Crystal & Space group & Case & Functional & Remark & E$_{seg}$ at the site nearest the fault plane, negative for binding [eV] & E$_{seg}$ at the most stable site near the fault, negative for binding [eV] \\
\hline
Ti & No. 194 & Au_Ti at the unstable stacking fault along the 1/3[$\bar{1}$2$\bar{1}$0] slip path on (10$\bar{1}$0) & RPBE on r2SCAN geometries & not checked against measurements & -0.010 & -0.259 \\